{"compound": "Si₀.₈Ca₀.₂O₁.₈/4H-SiC gate stack", "method": "r²SCAN with hybrid band edges", "remark": "a learned potential made the glass", "hole barrier [eV]": 2.568}
{"compound": "HfO₂ with a largely disordered LaNi metal gate", "method": "r²SCAN with HSE06 band edges", "remark": "a learned potential made the glass; doubtful", "hole barrier [eV]": 4.549}
{"compound": "Al₂O₃ with a Co₃Mo metal gate", "method": "r²SCAN with HSE06 band edges", "remark": "a learned potential made the glass; doubtful", "hole barrier [eV]": 3.952}
{"compound": "Al₂O₃ with a RuZr metal gate", "method": "r²SCAN with HSE06 band edges", "remark": "a learned potential made the glass; doubtful", "hole barrier [eV]": 4.701}